Calculated properties

Task: estimate the PBEsol + non-self-consistent spin-orbit coupling on rescaled r2SCAN geometries result for a free-standing 2.92 nm thick (110) film of W (Im-3m) (13 atomic layers, 300 K, current along [001]) (remark: not checked against measurements).
Answer: ballistic conductance per width (Fermi level shifted by -0.2 eV) 34.7 G₀/nm, ballistic conductance per width (Fermi level shifted by -0.1 eV) 34.9 G₀/nm, ballistic conductance per width (Fermi level shifted by +0.1 eV) 38.1 G₀/nm and ballistic conductance per width (Fermi level shifted by +0.2 eV) 40.6 G₀/nm

Q: What does r²SCAN give for a free-standing 2.97 nm thick (111) film of CoSi2 (Fm-3m) (29 atomic layers, both faces Si-terminated and cut 1.53 Å above the next Si layer, 300 K, current along [1-21]) (remark: not checked against measurements)?
A: The ballistic conductance per width (Fermi level shifted by -0.2 eV) is 31.2 G₀/nm, the ballistic conductance per width (Fermi level shifted by -0.1 eV) is 29.3 G₀/nm, the ballistic conductance per width (Fermi level shifted by +0.1 eV) is 27.4 G₀/nm and the ballistic conductance per width (Fermi level shifted by +0.2 eV) is 25.5 G₀/nm.

Q: What does PBEsol on rescaled r2SCAN geometries give for an isolated 0.67 nm thick (111) slab of Ir (Fm-3m, cubic) (3 atomic layers thick, top surface covered by an ordered oxygen overlayer at 7.8 atoms nm⁻², T = 300 K, current ∥ [10-1]) (remark: not checked against measurements; functionals differ widely on its moments)?
A: The ballistic conductance per width is 13.7 G₀/nm, the ballistic conductance per cross-sectional area is 1.60 ×10¹⁵ S/m², the ratio to the bulk's ballistic conductance per area is 0.783, the ratio to the bulk's conductivity (at the same constant relaxation time) is 0.471 and the ratio to the clean film's ballistic conductance (along the same crystal direction) is 0.750.

Q: What does PBEsol on rescaled r2SCAN geometries give for an isolated 0.71 nm thick (111) slab of Al3Sc (Pm-3m, cubic) (3 ML, T = 300 K, I ∥ [1-21]) (remark: not checked against measurements)?
A: The ballistic conductance per width (Fermi level shifted by -0.2 eV) is 4.77 G₀/nm, the ballistic conductance per width (Fermi level shifted by -0.1 eV) is 2.66 G₀/nm, the ballistic conductance per width (Fermi level shifted by +0.1 eV) is 4.52 G₀/nm and the ballistic conductance per width (Fermi level shifted by +0.2 eV) is 5.14 G₀/nm.